At the GGA-PBE level, HfTe₈W (space group P422, no. 89) shows a formation energy of -0.24 eV/atom.
At the LDA level, a 2D sheet of GeSb₂Se₄ (-1% in-plane uniaxial strain perpendicular to the shortest lattice vector) (remark: doubtful) shows an ionization potential of 4.86 eV.